| Compound | Symmetry | System | Method | Remark | Result |
|---|---|---|---|---|---|
| amorphous Ga2O3 | - | O atom (of a hydroxyl; neighbours Ga at 1.86 Å (which has 4 O), Ga at 1.95 Å (5 O); H at 1.009 Å; 1.01 Å from the defect) at interstitial H (charge +1; as a hydroxyl; nearest metals Ga at 2.4 Å, Ga at 2.4 Å, Ga at 2.6 Å, Ga at 2.7 Å and Ga at 3.4 Å) | LAK ΔSCF on r2SCAN geometries | a learned potential made the glass; without the cell's charged background, about 0.2 eV higher per unit of positive charge | core-level O 1s binding-energy shift (relative to its element's mean in the defect-free film) 1.54 eV |
| interstitial B near the interface of SiO2 on Si(001) (model 2) | - | 0.6 Å into the Si from interface 1, bonded to 2 O + 1 Si at charge +1, bonded to 2 O + 1 Si at charge -1 | r²SCAN | one site in one model; shallow levels aren't counted; includes a wider rearrangement of the stack | stable charge with the Fermi level at the VBM of Si 1 e; stable charge with the Fermi level at the CBM of Si 0.00 e |
| HF-induced rupture of the Si-O linkage in the Si(CH2OH)(OH)2-OSiH3 cluster (a model of a low-k film or a silane monolayer) in aqueous solution | - | explicit solvation by 3 further H2O, 1 mol dm⁻³ etchant, by an associative mechanism | LC-ωPBE-D3(BJ)/SMD//B3LYP-D4 | this method missed its lab check | Gibbs energy of the reactant complex relative to the separated reactants (25 °C) 21.2 kJ/mol; Gibbs energy of the first transition state relative to the separated reactants (Si-F forms, 25 °C) 54.2 kJ/mol; Gibbs energy of the first intermediate relative to the separated reactants (adduct, 25 °C) 42.5 kJ/mol; Gibbs energy of the second transition state relative to the separated reactants (2 H transfers, 25 °C) 41.5 kJ/mol; Gibbs energy of the second intermediate relative to the separated reactants (adduct, 25 °C) 39.8 kJ/mol; Gibbs energy of the third transition state relative to the separated reactants (Si-O breaks, 25 °C) 45.5 kJ/mol |
| surface-hydroxylated anatase TiO2(001) (4.7 OH_t/nm²) | - | F atom (bonded to Ti of the surface; one of 2 alike) of reacted F2 (split into 2 × F (on Ti)), surface coverage 0.78 nm⁻² | PBEsol ΔSCF on r2SCAN+rVV10 geometries | its lab check passed, but had no case like this; the real surface's full reconstruction is left out; other products may be lower | core-level F 1s binding energy (from the vacuum level of the adsorbate-free surface, calibrated to one measured line) 689.63 eV |
| 4H-SiC | - | complex of an O atom occupying a C lattice site and a B atom occupying a Si lattice site, 4H host, defect with charge +1 and Cs point-group symmetry | HSE06 at r2SCAN's lattice | - | mean distance from B to 3 C neighbours (for the defect's B) 1.634 Å; mean distance from O to 3 Si neighbours (for the defect's O) 1.847 Å |
| hexagonal GaN | - | complex of a Li interstitial and a Fe atom occupying a Ga lattice site, charge +1, spin 5/2, about Cs symmetry, nucleus: Ga with 4 N at 1.94 to 1.95 Å, 3.2 Å from the atom with the most spin, mean of 2 alike | HSE | - | quadrupole coupling eQVzz/h of ⁶⁹Ga -2.54 MHz; field-gradient asymmetry η 0.89; net spin on the atom (in its Voronoi cell) 0.009 electrons; net s spin on the atom (in its PAW sphere) 0.002 electrons; net p spin on the atom (in its PAW sphere) 0.004 electrons; net d spin on the atom (in its PAW sphere) 0.004 electrons |
| gaseous C2F5CH=CH2 | - | name: 3,3,4,4,4-pentafluoro-1-butene | G0W0@ωB97X-D3(BJ)//ωB97X-D3(BJ) | not checked against measurements | binding energy of occupied level 12 (counted from the highest, with levels of like energy grouped) 20.3 eV; binding energy of occupied level 13 (counted from the highest, with levels of like energy grouped) 20.9 eV; binding energy of occupied level 14 (counted from the highest, with levels of like energy grouped) 20.9 eV; binding energy of occupied level 15 (counted from the highest, with levels of like energy grouped) 21.2 eV; binding energy of occupied level 16 (counted from the highest, with levels of like energy grouped) 23.0 eV; binding energy of occupied level 17 (counted from the highest, with levels of like energy grouped) 25.1 eV |
| wurtzite BeO | P63mc | Ga atom occupying a Be lattice site, -1 charge state, 1 × 10²⁰ defects per cm³, at 300 K within the relaxation time approximation, excluding scattering by free carriers | r2SCAN + T-matrix and Boltzmann transport | this method missed its lab check on dopants that give free carriers; the defect's scattering is probably a little low | phonon frequency (below which 50% of the heat is carried) 10 THz; phonon mean free path (below which 50% of the heat is carried) 26 nm |
| BN | F-43m | O on N's site next to Si on B's site, in its lowest form at each charge | DD-r2SCAN | not checked against measurements | lowest principal value of the elastic dipole (positive if it expands the crystal) (charge 0) 4.1 eV; middle principal value of the elastic dipole (positive if it expands the crystal) (charge 0) 21.8 eV; highest principal value of the elastic dipole (positive if it expands the crystal) (charge 0) 43.1 eV |
| HCOOH* → HCOO* + H* step on the (10-15) facet of Ru precovered with 1.2 DMBD per nm² | - | 1.69 nm² cell, dmbd: 2,3-dimethylbutadiene | harmonic transition-state theory on RPBE//rev-vdW-DF2 | - | log10 of the backward rate constant in s⁻¹ (300 °C, per site at unit coverages) -0.6 |
| ligand-dissociation step Rh(cyclo[C(CH2)CHCHCHCH])* ⟶ Rh* + cyclo[C(CH2)CHCHCHCH]* at the Rh(100) surface | - | - | harmonic transition-state theory on rev-vdW-DF2 | this method missed its lab check on barriers; an adsorbate's ring lies on the surface, and has nearly left its metal | log10 of the forward rate constant in s⁻¹ (200 °C) 5.2; log10 of the forward rate constant in s⁻¹ (300 °C) 6.5; log10 of the forward rate constant in s⁻¹ (400 °C) 7.4 |
| diffusion of the pair of substitutional S and a vacancy on Ni sites along the Σ5 (310)[001] symmetric tilt grain boundary in fluorite NiSi2 | - | - | RPBE | not checked against measurements; the defect's lowest form includes an antisite, and might come apart | segregation energy from the same defect in bulk NiSi2 (negative if bound) -2.44 eV |
| o-HfO2 | Pca21 | Na atom occupying a Hf lattice site | r²SCAN | - | Bader charge of the Na atom (defect charge +1) 0.87 e |
| gaseous NiMe2(cod) | - | name: (1,5-cyclooctadiene)dimethylnickel | ωB97M-V//ωB97X-D3(BJ) | - | Ni 3d share of the orbital emptied by vertical ionization 88 %; Ni 4s share of the orbital emptied by vertical ionization 6 %; C 2p share of the orbital emptied by vertical ionization 6 %; root-mean-square radius of the orbital emptied by vertical ionization 0.9 Å |
| H_i near the a-Al2O3/1L-WSe2 interface | - | monolayer WSe2, 0.4 Å from interface 2, O CN = 1 at q = +1, Al CN = 1 at q = -1 | HISS | one site in one model; includes a wider rearrangement of the stack; not converged with the cell's size; its depth differs with its charge; the same calculation in HSE06 missed its lab check | transition level above valence band of monolayer WSe2 (+1/-1) 1.38 eV |
| Al3InAs4 | P-43m | Ar interstitial, ordered phase of the alloy | HSE | the carriers may be the host's own; a lower state may be missing; a charge may not be stable; this method missed its lab check | highest stable charge 2 e; lowest stable charge 0.00 e |